LC-ωPBE-D3(BJ)/SMD//B3LYP-D4 predicts that Si(CH3)(OH)2–OSiH3 + H3PO4 (aqueous Si–O cleavage, low-k organosilicate cluster model) (3 extra explicit H2O, [etchant] = 1 M, associative pathway) (remark: this method missed its lab check; the change with temperature is unreliable) has a log10 of the Eyring rate per bond in s⁻¹ (80 °C, 1 mol/L of etchant) of -1.2 and a log10 of the Eyring rate per bond in s⁻¹ (160 °C, 1 mol/L of etchant) of -0.6.
DFT (r2SCAN) predicts that LiTaO3 (R3c) (LiNbO3-type structure, in shear on (01-12) along [0-111], other stresses relaxed) has a volume change (at 19.2% shear strain) of 2.2 % and a volume change (at 21% shear strain) of 7.0 %.
r2SCAN-D4//ωB97X-D3(BJ) gives the gas-phase dissociative electron attachment e⁻ + MoCp(OMe) → MoCp + OCH3⁻ (remark: not checked against measurements) a thermochemical threshold energy at 0 K of 3.31 eV.
r2SCAN ΔSCF on HSE06 geometries predicts that an O atom (bonded to 2 Si at 1.65 to 1.66 Å with an angle of 140°; 1.7 Å from the defect's centre; at the Si/SiO2 interface at the channel's lower face) at a Si dangling bond (backed by two Si and one O) (charge 0; spin moment 1 μB; 0.4 Å into the Si from the Si/SiO2 interface at the channel's lower face) in a stack of La-doped HfO2/SiO2 on Si(001) (remark: atoms' shifts narrowly missed their lab check; one small model of the interface; the mean of any spin-split line) has a core-level O 1s binding-energy shift (relative to the mean line inside the amorphous SiO2 on the channel's upper face without the defect) of -1.30 eV.
transition-state theory on HSE06-D3(BJ)//r2SCAN+rVV10 predicts that the reaction O-[C6H11]* + Ru(EtCp)2 → O-Ru(EtCp)* + [C6H11]EtCp (Ru(EtCp)2 = bis(ethylcyclopentadienyl)ruthenium) at a full inhibitor layer of 3-hexyne (bound by hexyne + H* → C6H11*; 2.7 per nm²) on amorphous TiO2 film surface with an areal OH density of 4.1/nm² (1.46 nm² slab cell, gas phase at 10 Pa) (remark: not checked against measurements; a higher saddle may lie on the way; an unconfirmed saddle; one patch of a glass that a learned potential made; the separated products may be too high; with estimated vibrations) has a log10 of the net rate per site in s⁻¹, ignoring competing reactions (150 °C) of -34.9, a log10 of the net rate per site in s⁻¹, ignoring competing reactions (250 °C) of -28.6 and a log10 of the net rate per site in s⁻¹, ignoring competing reactions (350 °C) of -24.2.
HSE06 on r2SCAN geometries gives an O atom (bonded to 1 In, 1 Ga and 2 Zn; 3.55 Å from the defect) at interstitial H (charge +1; as a hydroxyl; nearest metals Zn at 2.5 Å, Ga at 2.5 Å, In at 2.6 Å, Zn at 2.6 Å and In at 2.9 Å) in non-crystalline InGaZnO4 (remark: such values missed their lab check; a learned potential made the glass; includes a lasting rearrangement of the glass) a quadrupole coupling C_Q of ¹⁷O of -1.18 MHz.
RPBE predicts that the Σ3 (110) twist grain boundary in bcc Mo (remark: the same calculation in r2SCAN missed its lab check) has a grain boundary energy of 0.584 J/m².
optB88-vdW//rev-vdW-DF2 predicts that the reaction RuCp(CO)2* → RuCp(CO)* + CO* on Ru(0001) (remark: this method puts whole depositions too far uphill) has a reaction energy (each species adsorbed separately) of -0.17 eV.
r2SCAN+rVV10 gives Zn/Ti co-substituted wurtzite AlN with cation-site fractions of 16.7% Zn and 16.7% Ti (film orientation (0001), 0% biaxial strain, Al32Zn8Ti8N48 simulation cell, one quasi-random structure) (remark: not checked against measurements) a longitudinal sound speed along c at open circuit of 9.11 km/s.
r2SCAN+rVV10//rev-vdW-DF2 gives the reaction CH3CH(C)NCHCNCCH2* → CH3CH(C)NCHCNCCH* + H* on Ni(111) (remark: not checked against measurements) a reaction energy (each species adsorbed separately) of -0.10 eV.
PBEsol on rescaled r2SCAN geometries gives a free-standing 0.57 nm diameter [110] nanowire of rhodium aluminide (RhAl) (Pm-3m) (8 atoms per unit cell, composition Al4Rh4, T = 300 K, transport along the wire axis) (remark: not checked against measurements) a ballistic conductance of 3.53 G₀, a ballistic conductance per cross-sectional area of 1.10 ×10¹⁵ S/m², a ratio to the bulk's ballistic conductance per area of 2.59 and a ratio to the bulk's conductivity (at the same constant relaxation time) of 2.25.
RPBE//rev-vdW-DF2 gives the reaction Al(hfac)Cl2* → AlCl2* + hfac* on Al-terminated θ-CuAl2(001) (hfac: hexafluoroacetylacetonate) (remark: DFT didn't follow the whole path) an activation barrier from the adsorbed reactant of 0.69 eV and an energy of the transition state relative to the gas-phase reactant of -0.08 eV.
HSE06 on r2SCAN geometries predicts that an O vacancy (charge +1; the missing O was bonded to 3 Ga; nearest metals Ga at 1.9 Å, Ga at 2.3 Å, Zn at 2.8 Å, Ga at 3.0 Å and Zn at 3.4 Å) in Ga-Zn-O in the amorphous phase (Ga:Zn at. ratio 1:1) (remark: not checked against measurements; a learned potential made the glass; this form is never the stable one in HSE06) has a standard deviation of the whole ESR pattern from In, Ga and H hyperfine splittings of 115.7 mT, a standard deviation of the whole ESR pattern from In, Ga and H hyperfine splittings (without the nucleus that adds most) of 5.2 mT and a participation ratio of the spin (as a share of a cell of about 160 atoms) of 0.022.
DFT (r2SCAN) predicts that slip by 1/3[1-100] on (0001) in gallium(III) nitride (GaN) (P63mc) (glide set, n = 2×10²⁰ cm⁻³) has a slip vector length of 1.838 Å.
PBE0-D3(BJ)//ωB97X-D3(BJ) predicts that the gas-phase dissociative electron attachment e⁻ + RuCpH → RuCp⁻ + H (remark: not checked against measurements; a ground state's spin is unsure) has a thermochemical threshold energy at 0 K of 2.53 eV.
ωB97M-V/C-PCM//B3LYP-D4 predicts that the aqueous cleavage of the Si-Si bond of Si(NH2)3-SiH3 (a cluster model of silicon-rich nitride) by HF (3 extra explicit H2O, [etchant] = 1 M, associative pathway) (remark: this method missed its lab check) has a Gibbs energy of the reactant complex relative to the separated reactants (25 °C) of 14.8 kJ/mol, a Gibbs energy of the first transition state relative to the separated reactants (Si-O forms, 25 °C) of 30.6 kJ/mol, a Gibbs energy of the first intermediate relative to the separated reactants (adduct, 25 °C) of 1.7 kJ/mol, a Gibbs energy of the second transition state relative to the separated reactants (2 H transfers, 25 °C) of 27.7 kJ/mol, a Gibbs energy of the second intermediate relative to the separated reactants (adduct, 25 °C) of -0.8 kJ/mol and a Gibbs energy of the third transition state relative to the separated reactants (2 H transfers, 25 °C) of 10.9 kJ/mol.